formula, space group, theory, average volume per atom [A^3/atom]
Sc5SbSe4, C2/m, r2SCAN, 21.4